First-principles data

optB86b-vdW on r²SCAN geometries run on tungsten monocarbide (space group P-6m2), tungsten-site vanadium (remark: not checked against measurements) finished: heat of solution of vanadium (references: bulk V and bulk W) = 0.09 eV